Zn9Y3Ge2 (Immm) / r²SCAN / bare Drude plasma energy 3.90 eV / unscreened plasma energy (minimum over polarisation directions) 3.34 eV / lowest volume plasmon energy E_p 13.89 eV / −ε_1/ε_2 at 633 nm 0.04 / solar absorptance of an opaque sample 38 % / daylight transmittance of a 10 nm film 18 %
Mo3Rh2Ir3 (Immm) / r²SCAN / bare Drude plasma energy 5.77 eV / unscreened plasma energy (minimum over polarisation directions) 4.91 eV / −ε_1/ε_2 at 633 nm 0.15 / solar absorptance of an opaque sample 29 % / daylight transmittance of a 10 nm film 8 % / hyperbolic spectral bandwidth Δ(ħω) 0.00 eV
Al2Ac (P6/mmm) / r²SCAN / bare Drude plasma energy 3.68 eV / unscreened plasma energy (minimum over polarisation directions) 3.24 eV / lowest volume plasmon energy E_p 11.93 eV / solar absorptance of an opaque sample 50 % / daylight transmittance of a 10 nm film 23 % / hyperbolic spectral bandwidth Δ(ħω) 0.00 eV
Al3Mg9Sr (C2/m) / r²SCAN / bare Drude plasma energy 4.71 eV / unscreened plasma energy (minimum over polarisation directions) 4.06 eV / lowest volume plasmon energy E_p 11.53 eV / −ε_1/ε_2 at 633 nm 1.2 / solar absorptance of an opaque sample 20 % / daylight transmittance of a 10 nm film 18 %
Hf2BBi (R-3m) / r²SCAN / bare Drude plasma energy 4.98 eV / unscreened plasma energy (minimum over polarisation directions) 3.35 eV / lowest volume plasmon energy E_p 17.88 eV / −ε_1/ε_2 at 633 nm 0.12 / solar absorptance of an opaque sample 43 % / daylight transmittance of a 10 nm film 25 %
Zn2PtMg (Pnma) / r²SCAN / bare Drude plasma energy 4.97 eV / unscreened plasma energy (minimum over polarisation directions) 4.68 eV / lowest volume plasmon energy E_p 12.42 eV / −ε_1/ε_2 at 633 nm 0.61 / solar absorptance of an opaque sample 33 % / daylight transmittance of a 10 nm film 26 %
TiCuAl (Cmcm) / r²SCAN / bare Drude plasma energy 3.83 eV / unscreened plasma energy (minimum over polarisation directions) 3.03 eV / lowest volume plasmon energy E_p 16.06 eV / solar absorptance of an opaque sample 45 % / daylight transmittance of a 10 nm film 25 % / hyperbolic spectral bandwidth Δ(ħω) 0.00 eV
Mg3Zn2Ga9 (Immm) / r²SCAN / bare Drude plasma energy 6.57 eV / unscreened plasma energy (minimum over polarisation directions) 5.74 eV / lowest volume plasmon energy E_p 13.70 eV / −ε_1/ε_2 at 633 nm 0.56 / solar absorptance of an opaque sample 22 % / daylight transmittance of a 10 nm film 9 %